Calculated properties

monoclinic Ca3Ag2Al4 [C2/m, no. 12]; r2SCAN meta-GGA; absorption of a small sphere in water (400 to 700 nm) 23 μm²/μm³; absorption of a small sphere in water (700 to 1350 nm) 4.2 μm²/μm³
orthorhombic Ba2Pd2Cu [Immm, no. 71]; r2SCAN meta-GGA; absorption of a small sphere in water (400 to 700 nm) 18 μm²/μm³; absorption of a small sphere in water (700 to 1350 nm) 6.8 μm²/μm³
cubic Hf4CN3 [Pm-3m, no. 221]; r2SCAN meta-GGA; absorption of a small sphere in water (400 to 700 nm) 53 μm²/μm³; absorption of a small sphere in water (700 to 1350 nm) 1.4 μm²/μm³
tetragonal Nb4Ir5Zn [P4/mmm, no. 123]; r2SCAN meta-GGA; absorption of a small sphere in water (400 to 700 nm) 9.1 μm²/μm³; absorption of a small sphere in water (700 to 1350 nm) 6.4 μm²/μm³
monoclinic Ag3Zn2 [C2/m, no. 12]; r2SCAN meta-GGA; absorption of a small sphere in water (400 to 700 nm) 20 μm²/μm³; absorption of a small sphere in water (700 to 1350 nm) 1.2 μm²/μm³
rhombohedral Sc16O15 [R-3m, no. 166]; r2SCAN meta-GGA; absorption of a small sphere in water (400 to 700 nm) 67 μm²/μm³; absorption of a small sphere in water (700 to 1350 nm) 2.1 μm²/μm³
trigonal LaScPt2Ga2 [P-3m1, no. 164]; r2SCAN meta-GGA; absorption of a small sphere in water (400 to 700 nm) 19 μm²/μm³; absorption of a small sphere in water (700 to 1350 nm) 7.0 μm²/μm³
tetragonal RhIn4 [P4/mmm, no. 123]; r2SCAN meta-GGA; absorption of a small sphere in water (400 to 700 nm) 18 μm²/μm³; absorption of a small sphere in water (700 to 1350 nm) 4.7 μm²/μm³
TiZn [P4/mmm]; r2SCAN meta-GGA; absorption of a small sphere in water (400 to 700 nm) 15 μm²/μm³; absorption of a small sphere in water (700 to 1350 nm) 6.0 μm²/μm³
Hf3Al [P63/mmc]; r2SCAN meta-GGA; absorption of a small sphere in water (400 to 700 nm) 13 μm²/μm³; absorption of a small sphere in water (700 to 1350 nm) 4.3 μm²/μm³
Co2TiSn [P63/mmc]; r2SCAN meta-GGA; absorption of a small sphere in water (400 to 700 nm) 9.3 μm²/μm³; absorption of a small sphere in water (700 to 1350 nm) 2.7 μm²/μm³
tetragonal La4CuAl3 [P4/mmm, no. 123]; r2SCAN meta-GGA; absorption of a small sphere in water (400 to 700 nm) 15 μm²/μm³; absorption of a small sphere in water (700 to 1350 nm) 4.2 μm²/μm³
Y3Pt4Ga4 [Immm]; r2SCAN meta-GGA; absorption of a small sphere in water (400 to 700 nm) 18 μm²/μm³; absorption of a small sphere in water (700 to 1350 nm) 5.2 μm²/μm³
monoclinic Rh6Pt [C2/m, no. 12]; r2SCAN meta-GGA; absorption of a small sphere in water (400 to 700 nm) 6.5 μm²/μm³; absorption of a small sphere in water (700 to 1350 nm) 1.4 μm²/μm³
hexagonal Hf4InC2S [P-6m2, no. 187]; r2SCAN meta-GGA; absorption of a small sphere in water (400 to 700 nm) 17 μm²/μm³; absorption of a small sphere in water (700 to 1350 nm) 5.4 μm²/μm³
monoclinic ordered La2Sn0.5Ge0.5Te [P2/m, no. 10]; r2SCAN+rVV10; absorption of a small sphere in water (400 to 700 nm) 14 μm²/μm³; absorption of a small sphere in water (700 to 1350 nm) 6.7 μm²/μm³
SrMg2Zn2 [C2/m]; r2SCAN meta-GGA; absorption of a small sphere in water (400 to 700 nm) 21 μm²/μm³; absorption of a small sphere in water (700 to 1350 nm) 5.7 μm²/μm³
Mg2Rh9Zn [P4/mmm]; r2SCAN meta-GGA; absorption of a small sphere in water (400 to 700 nm) 11 μm²/μm³; absorption of a small sphere in water (700 to 1350 nm) 2.0 μm²/μm³
hexagonal ZrCo3Si2 [P6/mmm, no. 191]; r2SCAN meta-GGA; absorption of a small sphere in water (400 to 700 nm) 16 μm²/μm³; absorption of a small sphere in water (700 to 1350 nm) 5.6 μm²/μm³
tetragonal CaScTiPt2 [I-4m2, no. 119]; r2SCAN meta-GGA; absorption of a small sphere in water (400 to 700 nm) 20 μm²/μm³; absorption of a small sphere in water (700 to 1350 nm) 7.7 μm²/μm³
tetragonal Ba5Au4Zn [P4/mmm, no. 123]; r2SCAN meta-GGA; absorption of a small sphere in water (400 to 700 nm) 38 μm²/μm³; absorption of a small sphere in water (700 to 1350 nm) 12 μm²/μm³
rhombohedral Ca2Al3Ge [R-3m, no. 166]; r2SCAN meta-GGA; absorption of a small sphere in water (400 to 700 nm) 15 μm²/μm³; absorption of a small sphere in water (700 to 1350 nm) 4.2 μm²/μm³
hexagonal Ti4AlC2P [P-6m2, no. 187]; r2SCAN meta-GGA; absorption of a small sphere in water (400 to 700 nm) 13 μm²/μm³; absorption of a small sphere in water (700 to 1350 nm) 5.9 μm²/μm³
tetragonal Rh5Ge7 [I4mm, no. 107]; r2SCAN meta-GGA; absorption of a small sphere in water (400 to 700 nm) 12 μm²/μm³; absorption of a small sphere in water (700 to 1350 nm) 3.8 μm²/μm³
triclinic Ni2B [P-1, no. 2]; r2SCAN meta-GGA; absorption of a small sphere in water (400 to 700 nm) 17 μm²/μm³; absorption of a small sphere in water (700 to 1350 nm) 5.3 μm²/μm³
monoclinic Ca2PdSi [P2_1/m, no. 11]; r2SCAN meta-GGA; absorption of a small sphere in water (400 to 700 nm) 24 μm²/μm³; absorption of a small sphere in water (700 to 1350 nm) 4.7 μm²/μm³
orthorhombic ScAu5 [Cmmm, no. 65]; r2SCAN meta-GGA; absorption of a small sphere in water (400 to 700 nm) 18 μm²/μm³; absorption of a small sphere in water (700 to 1350 nm) 4.8 μm²/μm³
rhombohedral BaAg2Al [R-3m, no. 166]; r2SCAN meta-GGA; absorption of a small sphere in water (400 to 700 nm) 40 μm²/μm³; absorption of a small sphere in water (700 to 1350 nm) 5.3 μm²/μm³
hexagonal LaCuSn [P6_3/mmc, no. 194]; r2SCAN meta-GGA; absorption of a small sphere in water (400 to 700 nm) 17 μm²/μm³; absorption of a small sphere in water (700 to 1350 nm) 5.4 μm²/μm³
monoclinic Sc2Ga3Si2 [C2/m, no. 12]; r2SCAN meta-GGA; absorption of a small sphere in water (400 to 700 nm) 10 μm²/μm³; absorption of a small sphere in water (700 to 1350 nm) 3.5 μm²/μm³
Cs4Au7Sn2 [R-3m]; r2SCAN meta-GGA; absorption of a small sphere in water (400 to 700 nm) 17 μm²/μm³; absorption of a small sphere in water (700 to 1350 nm) 6.7 μm²/μm³
hexagonal WCo7 [P-6m2, no. 187]; r2SCAN meta-GGA; absorption of a small sphere in water (400 to 700 nm) 7.5 μm²/μm³; absorption of a small sphere in water (700 to 1350 nm) 2.9 μm²/μm³